Crystal  Space group  Method  Compression modulus [GPa]
In2Ga3AlSb6  P3m1  SevenNet-l3i5 (machine-learned potential)  32